Computed values

We ran PBEsol on a neutral Te-on-Pb antisite in a sheet of PbSiCTe (36-atom cell) and found that its theoretical max. energy gap near E_F is 0.685 eV and its theoretical energy of the lowest unoccupied state relative to the highest occupied state is 0.000 eV.